According to DFT-r2SCAN, the (110) surface of MnSb3 (Im-3) has an E<sub>vac</sub> − E<sub>F</sub> of 4.48 eV.
At the DFT-r2SCAN level, Cu<sub>2</sub>Ag<sub>3</sub> (103) (P4/nmm) shows an E<sub>vac</sub> − E<sub>F</sub> of 4.35 eV.